crystal, symmetry, system, functional, remark, result
strontium nitrate (Sr(NO3)2), "Pa-3, no. 205", substitutional Na on the Sr site, r2SCAN with HSE06 band edges, further charges may be stable, (0/1−) level relative to the valence band maximum 2.24 eV; (0/1−) level's depth below the conduction band minimum 3.64 eV
antifluorite potassium telluride, -, "substitutional Sb on the Te site, defect formation energy minimized over growth conditions", r2SCAN+rVV10 with HSE06 band edges, -, formation energy for EF in the middle of the band gap 0.77 eV
BaZrO3, I4/mcm, interstitial O, r2SCAN with HSE06 band edges, further charges may be stable, "ZPL (h⁺ capture at q = -2) 2.39 eV; lattice reorganization energy λ (h⁺ capture, initial q = -2) 1.37 eV; free-to-bound emission peak (radiative hole capture, initial q = -2) 1.02 eV; spectral width of the emission at room temperature (h⁺ capture, initial q = -2) 0.69 eV"
monoclinic zirconia, "P2_1/c, no. 14", substitutional Hf on the Zr site adjacent to interstitial O, HSE06 hybrid DFT, -, metastable (2+/1+) level relative to the valence band maximum 1.01 eV; metastable (2+/1+) level's depth below the conduction band minimum 4.20 eV; metastable (1+/0) level relative to the valence band maximum 0.97 eV; metastable (1+/0) level's depth below the conduction band minimum 4.24 eV; metastable (0/1−) level relative to the valence band maximum 2.89 eV; metastable (0/1−) level's depth below the conduction band minimum 2.32 eV
molybdenum dinitride (MoN2), "P-6m2, no. 187", "(0001) slab, N termination above Mo, from the bulk band edges", HSE06 hybrid DFT, -, electron affinity χ 5.62 eV
Ti3Mg2O8, "P6_3mc, no. 186", "Mg monovacancy, 2b site at fractional coordinates 1/3, 2/3, 0, optimal growth conditions for forming this defect", r2SCAN with HSE06 band edges, -, "E_f(q = +4, EF = E_VBM) -1.70 eV; E_f(q = +3, EF = E_VBM) -0.82 eV; E_f(q = +2, EF = E_VBM) 0.49 eV; E_f(q = +1, EF = E_VBM) 2.50 eV; E_f(q = -2, EF = E_VBM) 6.38 eV"
Ir4FeY2Ge3, "P-4m2, no. 115", "neutral Ge monovacancy, 1b position, fractional coordinates (0.5, 0.5, 0), germanium-rich conditions", r2SCAN meta-GGA, -, defect formation energy 2.17 eV
BeAg2GeSe4, "I-4, no. 82", -, r2SCAN with HSE06 band edges, -, p-type doping limit above the VBM 0.08 eV; n-type doping limit (E_CBM − EF) 0.55 eV